EuSi2/AlAs(001); r²SCAN with HSE06 band edges (remark: this method failed a lab check: a barrier's change between two contacts on one III–V crystal; this method failed a lab check: a barrier's change between two nitrides or other such compounds on Si or Ge); barrier height ΦBn 1.04 eV; barrier height ΦBp 0.950 eV
TcCoIn [I4mm], (103) surface; DFT-r2SCAN; surface energy per unit area 1.38 J/m^2
Pm-3m BaZrO3(100) on P42/nmc Zn3P2(001); r²SCAN+rVV10; work of separation 0.990 J/m^2; shortest interatomic distance across the interface 1.94 Å; interfacial dipole shift -2.32 eV
P-4m2 AlInAs2(112) [zincblende (110)] on Ia-3d Y3Al5O12(110); r²SCAN+rVV10; shortest interatomic distance across the interface 1.79 Å
Cmcm MgTi2O5(110) on 4H SiC(11-20); r²SCAN+rVV10 with HSE06 band edges; VBO (MgTi2O5 relative to SiC) -2.64 eV; CBO (MgTi2O5 relative to SiC) -1.33 eV
P-6m2 LiPd(10-11) on I41/amd YVO4(100); r²SCAN+rVV10 with HSE06 band edges (remark: this method failed a lab check: a barrier's change between two metals on one substrate); barrier height ΦBn 0.329 eV; barrier height ΦBp 4.13 eV
Ti2AlC(0001) [P6_3/mmc]/ScTaO4(110) [P2/c]; r²SCAN+rVV10; shortest interatomic distance across the interface 1.99 Å; interfacial dipole shift 1.52 eV
YSi2(10-10) [P6/mmm]/K2Te(110) [Fm-3m]; r²SCAN+rVV10; shortest interatomic distance across the interface 2.82 Å; interfacial dipole shift 1.61 eV
ZrSiSe(001) [P4/nmm]/ZrMo2(100) [Fd-3m]; r²SCAN+rVV10; work of separation 1.90 J/m^2; shortest interatomic distance across the interface 2.44 Å; interfacial contact potential 1.07 eV
bilayer with BN on top of In2Se3-down; r²SCAN+rVV10; interlayer binding energy per unit area 13.8 meV Å⁻²; van der Waals gap 3.55 Å; dipole-induced potential step at the interface -0.109 eV
RbCl(110) [Fm-3m] deposited on BeSe(110) [F-43m], lattice match 2; r²SCAN+rVV10 with HSE06 band edges; VBO (RbCl relative to BeSe) -0.979 eV; CBO (RbCl relative to BeSe) 1.98 eV
CrIr/Al2O3; DFT-r2SCAN (remark: a learned potential made the glass; this method failed a lab check: effective work function on HfO₂); EWF 4.49 eV
Cu(100) [Fm-3m]/BaSnO3(100) [Pm-3m]; r²SCAN+rVV10 (remark: this method failed a lab check: work of separation); work of separation 1.86 J/m^2
R-3m Sb2Te2Se(0001) on Fm-3m HfO2(111); r²SCAN+rVV10 with HSE06 band edges; VBO (Sb2Te2Se relative to HfO2) 3.10 eV; CBO (Sb2Te2Se relative to HfO2) -2.13 eV
Gd3NbO7(100) [Cmcm] deposited on LaSb5O12(10-14) [R-3m]; r²SCAN+rVV10 with HSE06 band edges (remark: 4f levels left out); VBO (Gd3NbO7 relative to LaSb5O12) 0.606 eV; CBO (Gd3NbO7 relative to LaSb5O12) 0.161 eV
stack with a mixed oxide of lutetium (50%) and zirconium (50%) between amorphous SiO2 and amorphous HfO2; DFT-r2SCAN (remark: a learned potential made the glass); change in threshold voltage -0.184 V; thickness gain 2.58 Å; energy per cation relative to the crystalline oxide 0.281 eV
ZrTe(10-11) [P-6m2]/SiC(110) [F-43m]; r²SCAN+rVV10; shortest interatomic distance across the interface 2.22 Å; interfacial dipole shift -1.98 eV
BaTiO3(210) [P4mm] deposited on RbNdS2(10-14) [R-3m]; r²SCAN+rVV10 with HSE06 band edges (remark: 4f levels left out); VBO (BaTiO3 relative to RbNdS2) -0.860 eV; CBO (BaTiO3 relative to RbNdS2) -0.651 eV
cubic intermetallic NbFe4Au [F-43m]; r²SCAN+rVV10; mean atomic volume 13.3 Å³/atom
Pm-3m LaZn(100) on F-43m CuBr(100); r²SCAN+rVV10 (remark: this method failed a lab check: work of separation); work of separation 2.00 J/m^2
Cd in the Al matrix (T = 600 K); DFT-r2SCAN; grain boundary segregation free energy -0.363 eV; segregation energy at the most favorable site -0.544 eV; volume change per dissolved impurity atom 7.15 Å3
Ca3Ti2O7(100) [Cmc2_1] deposited on Ag2ZnSnS4(001) [I-42m]; r²SCAN+rVV10 with HSE06 band edges; VBO (Ca3Ti2O7 relative to Ag2ZnSnS4) -1.15 eV; CBO (Ca3Ti2O7 relative to Ag2ZnSnS4) 1.56 eV
MgNb2O6(100) [Pbcn] deposited on LaYO3(110) [Pnma]; r²SCAN+rVV10 with HSE06 band edges; VBO (MgNb2O6 relative to LaYO3) -1.09 eV; CBO (MgNb2O6 relative to LaYO3) -2.26 eV
In(101) on MgO(110) (rock salt structure); r²SCAN+rVV10 with HSE06 band edges; barrier height ΦBn 2.81 eV